Computed values

Compound  Space group  Case  Method  Remark  Result  measured
Co2NiSi6  #12  Ge-on-Si substitution (Ge_Si) (next to 4 Co), 1 in 24  GGA-PBE  -  density of states N(E) averaged over approximately EF ± 0.4 eV 0.240 states/eV per atom  -
Ti3MoN2  Imm2  (010) surface, 6.2 Å film  GGA-PBEsol  -  density of states N(E) averaged over approximately EF ± 0.2 eV 0.996 states/eV per atom  -
titanium disulfide  #122  -  GGA-PBEsol  -  lattice constant a 5.405 Å; unit-cell edge length c 9.957 Å; ρ_calc 2.558 g cm⁻³; mean distance to the closest neighbouring atom 2.259 Å; minimum nearest-neighbour distance 2.259 Å  TiS2 (hexagonal, P-3m1): density = 3.22 g/cm³
In2NAs  #31  (100) surface, 5.8 Å film  HSE06 hybrid DFT  -  electron affinity 4.3 eV  -
ordered CaHf0.5Zr0.5S3  #146  -  PBE0@PBE  -  computed largest energy gap near the Fermi level 3.373 eV; computed energy gap between occupied and unoccupied states 3.373 eV  -
BaSn5  #191  -  rVV10  doubtful  density of states N(E) averaged over approximately EF ± 0.4 eV 0.440 states/eV per atom  -
diiron arsenide  #129  (001) surface, 17.3 Å film  revPBE  doubtful: it includes the strain energy of another functional's geometry  surface energy 0.6 J m-2  -
AgPS3  #12  neutral P vacancy (V_P), 30-atom cell  GGA-PBEsol  -  total spin moment ms of the cell 0.999 Bohr magnetons; maximum spin magnetic moment on a single atom 0.146 Bohr magnetons  -
cadmium chloride  #166  2D slab, 1 layer  PBE+D4  -  cleavage energy Ecl 0.2 J m-2  -
MgCuAs  #129  -  DFT-LDA  -  density of states N(E) averaged over approximately EF ± 0.2 eV 0.076 states/eV per atom  -
LiZn  #221  -  SevenNet-l3i5 (machine-learned potential)  -  E_f -0.2 eV/atom  -
tin  -  (001)-oriented film, about 9 Å thick, with As for the outermost Sn  GGA-PBEsol  -  workfunction 4.3 eV  -
YSc5N6  #10  neutral antisite Y on the Sc sublattice (Y_Sc) (site 1 of 3), 24-atom cell  r2SCAN+rVV10  -  computed largest energy gap near the Fermi level 0.332 eV; computed energy gap between occupied and unoccupied states 0.332 eV  -
ordered Al0.4In0.2Ga0.4P0.6As0.4  #8  -  GGA-PBE  -  computed Eg^dir 1.092 eV  -
NaBiTe2  #160  (11-20) surface, 7.9 Å film  GGA-PBEsol  -  valence band maximum below the vacuum level 5.0 eV  -
ordered Cd0.5Mg0.5O  #166  (10-10) surface, 3.6 Å film  HSE03  -  valence band maximum below the vacuum level 5.5 eV  -
zirconia  -  (100)-oriented film, about 9 Å thick  GGA-PBEsol  -  valence band maximum below the vacuum level 5.2 eV  -
ScGa2Al3N6  C2/m  -  GGA-PBEsol  doubtful  electron effective mass m* 0.63 m_e  -
Ir3CuCo2Al6  #164  -  MACE-MPA-0 (machine-learned potential)  -  E_f -0.7 eV/atom  -
Ag4SeTe  Pc  -  PET-MAD-S 1.6 (machine-learned potential)  doubtful  atomic volume 22 Å³/atom  -
Nb3W  #225  In-on-W substitution (In_W), 1 in 8  GGA-PBE  -  density of states N(E) averaged over approximately EF ± 0.4 eV 0.978 states/eV per atom  -
α-SnO  P4/nmm  sheet, 4 layers  DFT-LDA  -  cleavage energy Ecl 0.6 J m-2  -
1T-tin disulfide  -  Sb-on-Sn substitution (Sb_Sn), under -1.2% of biaxial strain in the (0001) plane, 1 in 9  PBE+D3(BJ)  doubtful  total spin moment ms of the cell 0.480 Bohr magnetons; maximum spin magnetic moment on a single atom 0.073 Bohr magnetons  -
Pt2Si3  #194  (0001) surface, 18.1 Å film  GGA-PBEsol  -  surface energy 1.3 J m-2  -
silicon  -  (111) surface, 9.5 Å film, hydrogen-capped  GGA-PBE  -  E_surf with the bulk solid and H2 molecules as reference states 0.115 J m-2  -
TaMoCo6  P-6m2  neutral Co vacancy (site 2 of 2), 24-atom cell, from the pure elements  DFT-LDA  doubtful: it includes the strain energy of another functional's geometry  E_f 2.4 eV  -
ordered In0.25Ga0.75As  #8  (010) surface, 4.1 Å film  GGA-PBEsol  -  surface energy 0.5 J m-2  -
ordered Mg0.5Zn0.5Al2S4  #216  -  GGA-PBEsol  -  ρ_calc 2.958 g cm⁻³; mean distance to the closest neighbouring atom 2.374 Å; lattice constant a 10.06 Å; mean nearest-neighbour (NN) distance of zinc for a coordination number of 4 2.344 Å; mean nearest-neighbour (NN) distance of magnesium for a coordination number of 4 2.382 Å  -
Co2PtNi2  R3m  -  r2SCAN meta-GGA  doubtful: it includes the strain energy of another functional's geometry  E_f 0.0 eV/atom  -
ZnSnCTe  #160  neutral antisite Te on the Zn sublattice (Te_Zn), 28-atom cell, from the pure elements  PET-MAD-S 1.6 (machine-learned potential)  -  E_f 3.5 eV  -
Sn2PbSeTe2  #156  (11-20) surface, 4.4 Å film  RPBE  -  computed Eg 1.0 eV  -
Pb2SnTiO6  #99  -  HSE06 hybrid DFT  -  computed largest energy gap near the Fermi level 3.426 eV; computed energy gap between occupied and unoccupied states 3.426 eV  -